Simulation summary

compound & case & method & remark & average energy of the spin-majority V d-derived level within the conduction band, referenced to the valence-band maximum [eV] & majority-spin conduction-band V d level, bottom relative to E_VBM [eV] & majority-spin V d band top in the conduction band, referenced to the valence band maximum [eV] & occupation of the V d level in the conduction band in the majority-spin channel [%] & V site-projected fraction of the majority-channel V d-like CB states [%] \\
\hline
ZnO (P63mc) with V on 2.78% of the Zn sites (1.2×10²¹ cm⁻³) & periodic array of neutral dopants, at the undoped r2SCAN lattice, no spin-orbit coupling & LAK on r2SCAN geometries & not checked against measurements & 3.79 & 3.46 & 4.13 & 0.0 & 64 \\